MACE-MPA-0+D3(BJ) (machine-learned potential) gives BiSb3P4Te4 in P1 a lowest q = 0 optical phonon frequency ν_opt (minus sign if imaginary) of 27.30 cm^-1.
DFT-r2SCAN predicts that La2VNiO6 in R-3 ((0001) plane strained biaxially by +0.5%) (remark: not the ground state) has a largest atomic spin magnetic moment of 1.622 μ_B, a strain-induced change in total energy of 0.514 meV atom⁻¹ and a ⟨σ∥⟩ (tension positive) of 1.661 GPa.